crystal & case & method & remark & energy relative to perovskite [meV per formula unit] \\
\hline
ilmenite-type LaLuO3 & stress-free & DFT (LDA) & not checked against measurements; the ilmenite-type cell's phonons weren't tested & 422.6 \\
ilmenite-type NdLuO3 & stress-free & DFT (LDA) & not checked against measurements; the ilmenite-type cell's phonons weren't tested & 316.3 \\
ilmenite-type PrScO3 & stress-free & HSE06 on r²SCAN+rVV10 geometries & not checked against measurements; the ilmenite-type cell's phonons weren't tested & 559.8 \\
IL-type (ilmenite) YAlO$_{3}$ & at zero stress & DFT (LDA) & not checked against measurements; the ilmenite-type cell's phonons weren't tested & 981.7 \\
4H hexagonal PrAlO3 & stress-free & HSE06 on r²SCAN+rVV10 geometries & not checked against measurements; the 4H hexagonal cell's phonons weren't tested & 445.9 \\
IL-type (ilmenite) LaErO$_{3}$ & at zero stress & DFT-PBEsol & not checked against measurements; the ilmenite-type cell's phonons weren't tested & 247.8 \\
4H hexagonal SmScO3 & stress-free & HSE06 on r²SCAN+rVV10 geometries & not checked against measurements; the 4H hexagonal cell's phonons weren't tested & 519.3 \\
4H polytype of NdInO$_{3}$ & at zero stress & DFT-PBEsol & not checked against measurements; the 4H hexagonal cell is probably only metastable; the 4H hexagonal cell's phonons weren't tested & 505.6 \\
CdSnO$_{3}$ adopting a defect-pyrochlore lattice & at zero stress & HSE06 on r²SCAN+rVV10 geometries & not checked against measurements; the defect-pyrochlore cell's phonons weren't tested & 1139.1 \\
4H polytype of SrCeO$_{3}$ & at zero stress & DFT-PBEsol & not checked against measurements; the 4H hexagonal cell is probably only metastable; the 4H hexagonal cell's phonons weren't tested & 482.4 \\
defect-pyrochlore BiAlO3 & stress-free & r²SCAN+rVV10 & not checked against measurements; the defect-pyrochlore cell's phonons weren't tested & 550.4 \\
ilmenite-type RbTaO3 & stress-free & DFT-PBEsol & not checked against measurements; the ilmenite-type cell's phonons weren't tested & -58.1 \\
IL-type (ilmenite) BaZrO$_{3}$ & at zero stress & DFT-PBEsol & not checked against measurements; the ilmenite-type cell's phonons weren't tested & 555.5 \\
4H polytype of BaSnO$_{3}$ & at zero stress & HSE06 on r²SCAN+rVV10 geometries & not checked against measurements; the 4H hexagonal cell's phonons weren't tested & 346.1 \\
4H polytype of LaScO$_{3}$ & at zero stress & r²SCAN+rVV10 & not checked against measurements; the 4H hexagonal cell's phonons weren't tested & 638.3 \\
IL-type (ilmenite) LaAlO$_{3}$ & at zero stress & r²SCAN+rVV10 & not checked against measurements; the ilmenite-type cell is probably only metastable; the ilmenite-type cell's phonons weren't tested & 1627.4 \\
SrTiO$_{3}$ adopting a defect-pyrochlore lattice & at zero stress & HSE06 on r²SCAN+rVV10 geometries & not checked against measurements; the defect-pyrochlore cell's phonons weren't tested & 1896.7 \\
IL-type (ilmenite) AgTaO$_{3}$ & at zero stress & DFT-PBEsol & not checked against measurements; the ilmenite-type cell's phonons weren't tested & 54.2 \\
IL-type (ilmenite) LaGaO$_{3}$ & at zero stress & DFT-PBEsol & not checked against measurements; the ilmenite-type cell is probably only metastable; the ilmenite-type cell's phonons weren't tested & 1022.4 \\
PbTiO$_{3}$ adopting a defect-pyrochlore lattice & at zero stress & HSE06 on r²SCAN+rVV10 geometries & not checked against measurements; functionals give different forms of the perovskite cell; the defect-pyrochlore cell's phonons weren't tested & 325.4 \\
4H hexagonal NdGaO3 & stress-free & DFT-PBEsol & not checked against measurements; the 4H hexagonal cell's phonons weren't tested & 506.1 \\
ilmenite-type NaTaO3 & stress-free & HSE06 on r²SCAN+rVV10 geometries & not checked against measurements; the ilmenite-type cell's phonons weren't tested & 65.1 \\
4H hexagonal AgNbO3 & stress-free & DFT-PBEsol & not checked against measurements; the 4H hexagonal cell's phonons weren't tested & 273.6 \\
IL-type (ilmenite) LaInO$_{3}$ & at zero stress & HSE06 on r²SCAN+rVV10 geometries & not checked against measurements; the ilmenite-type cell's phonons weren't tested & 479.0 \\
IL-type (ilmenite) BaCeO$_{3}$ & at zero stress & DFT-PBEsol & not checked against measurements; the ilmenite-type cell's phonons weren't tested & 290.3 \\
CaGeO$_{3}$ adopting a defect-pyrochlore lattice & at zero stress & r²SCAN+rVV10 & not checked against measurements; the defect-pyrochlore cell's phonons weren't tested & 1399.6 \\
IL-type (ilmenite) SrGeO$_{3}$ & at zero stress & DFT-PBEsol & not checked against measurements; the ilmenite-type cell's phonons weren't tested & 307.5 \\
IL-type (ilmenite) SrSnO$_{3}$ & at zero stress & r²SCAN+rVV10 & not checked against measurements; the ilmenite-type cell's phonons weren't tested & 385.1 \\
IL-type (ilmenite) BiScO$_{3}$ & at zero stress & r²SCAN+rVV10 & not checked against measurements; the ilmenite-type cell's phonons weren't tested & 310.4 \\
4H polytype of KNbO$_{3}$ & at zero stress & DFT-PBEsol & not checked against measurements; the 4H hexagonal cell's phonons weren't tested & 425.3 \\
4H polytype of NaNbO$_{3}$ & at zero stress & DFT (LDA) & not checked against measurements; functionals give different forms of the 4H hexagonal cell; the 4H hexagonal cell's phonons weren't tested & 592.2 \\
PbHfO$_{3}$ adopting a defect-pyrochlore lattice & at zero stress & r²SCAN+rVV10 & not checked against measurements; the defect-pyrochlore cell's phonons weren't tested & 661.9 \\